First-principles data

PBEsol+U run on KCrCl₃ (space group No. 15) finished: ε∞ = 4.32, lowest zone-center optical phonon frequency = -30 1/cm, frequency of the highest optical mode at the Γ point (LO–TO splitting included) = 335 1/cm